formula, symmetry, system, method, result
tetragonal NiRhSrSb₂, P4/nmm, "(100) slab, t_film = 6.7 Å", r2SCAN meta-GGA, mean NN distance 2.693 Å; film thickness (nucleus to nucleus) 4.880 Å; separation of the closest pair of atoms 2.472 Å
rhombohedral Au₃Ba₄, R-3m, -, r2SCAN meta-GGA, ΔH_f -0.68 eV/atom